Simulation summary

corundum (alumina), defect pair of a hydrogen interstitial and a substitutional chlorine impurity at the oxygen site, charge +1, spin 1/2, about C1 symmetry, nucleus: O with 4 Al at 1.86 to 2.00 Å and 1 H at 2.04 Å, 2.04 Å from the atom with the most spin, mean of 2 alike by HSE06 (remark: this charge is never the stable one) => smallest-magnitude principal value of the ¹⁷O hyperfine tensor -31.0 MHz, principal component of A(¹⁷O) with the second-largest magnitude -31.1 MHz, principal component of A(¹⁷O) with the largest absolute value -61.8 MHz, core-polarization contribution to the ¹⁷O isotropic hyperfine coupling constant 7.65 MHz